r2SCAN predicts that an O atom (bonded to 2 In and 1 Zn; 3.59 Å from the defect) at an O vacancy holding one H (charge -1; as H on metal; the missing O was bonded to 2 In and 2 Zn; nearest metals In at 1.7 Å, Zn at 1.8 Å, In at 2.1 Å, Zn at 2.3 Å and Ga at 3.4 Å) in InGaZnO4 (amorphous, low density, 5.24 g/cm³) (remark: such values missed their lab check; a learned potential made the glass; it may ionize in a larger cell; metals trap two of the electrons, and in HSE06 such forms are almost never as stable as charge +1) has a ¹⁷O quadrupole coupling constant (C_Q) of 4.80 MHz and an EFG tensor asymmetry of 0.49.